Computed values

Formula	Space group	Case	experiment	Functional	Remark	Result
ordered PbS₀.₂Te₀.₈ (100)	C2/m, monoclinic	12.9 Å thick film	-	PBEsol	-	ionization potential 4.95 eV
GaAl3As2Sb2	P-4m2	neutral Sb-on-Ga antisite, 32-atom cell	-	HSE06	doubtful: the run may have ended in a false, metastable or unconverged electronic or spin state	theoretical gap between filled and empty levels 0.000 eV; net spin moment of the cell 0.261 μB; largest spin moment on one atom 0.022 μB
Hf2Ni3CuAl2	P3m1	(11-20) surface, 8.2 Å film	-	r²SCAN	-	theoretical band gap 0.00 eV
Fe-Co-Ni compound Fe₁₀CoNi	P1̄, triclinic	-	-	HISS	-	density of states within about 0.4 eV of the Fermi level 0.282 states/eV per atom; spin polarisation near the Fermi level -31.93 %; largest spin moment on one atom 3.115 μB
Cd₂MgS₂Te	P3m1, trigonal	-	-	RS-DDH+SOC	-	theoretical widest gap near the Fermi level 0.950 eV; theoretical gap between filled and empty levels 0.950 eV
Ba-Pd-In-Al compound BaPd₂InAl	P4/nmm, tetragonal	(100) face, 4.6 Å thick film	-	WC	-	work function 1.63 eV
ordered Ta₀.₅Nb₀.₅Mo (110)	P4/mmm, tetragonal	9.0 Å thick film	-	HSE06	-	density of states within about 0.2 eV of the Fermi level 0.713 states/eV per atom
stannite Cu2ZnGeSe4	I-42m	Ru substituting for Cu, 1 in 8	-	PBEsol	doubtful	substitution energy 2.19 eV
ZrGeO4	C2/c	Mn substituting for Zr, 1 in 4	-	r²SCAN	-	net spin moment of the cell 2.999 μB; largest spin moment on one atom 3.005 μB
MgY2Ga2	P4/mbm	-	-	SG4	-	density of states within about 0.4 eV of the Fermi level 0.735 states/eV per atom
Ge₃SiC	Cm, monoclinic	B_{C} center (next to 3 Ge and 1 Si), sublattice concentration 1/6	-	LDA	doubtful: it includes the strain energy of another functional's geometry	substitution energy -1.13 eV
Sr2Cu4AsSb3	P-4m2	neutral As-on-Sb antisite (4-fold site), 30-atom cell	-	v2-sregTM	-	density of states within about 0.4 eV of the Fermi level 0.320 states/eV per atom
SrRhZnIn	R3m	(11-20) surface, 8.8 Å film	-	HSEsol	doubtful: it includes the strain energy of another functional's geometry	surface energy 0.92 J/m²
15R-carborundum	-	Sn_{Si} center (site 3 of 5), sublattice concentration 1/20	undoped SiC (15R, R3m): band gap = 2.99 eV (4.2 K)	HSE06	-	theoretical widest gap near the Fermi level 2.684 eV; theoretical gap between filled and empty levels 2.684 eV
Ca3PbGe2O8	C2	-	-	r²SCAN	doubtful: the cell and its end members may not have kept one structure	energy of mixing from Ca2GeO4 and Pb2GeO4 in the Fddd structure 8.687 meV/atom
Pt-Zn compound PtZn₃	Pmmn, orthorhombic	(100) face, 4.4 Å thick film	-	PBEsol	-	work function 4.53 eV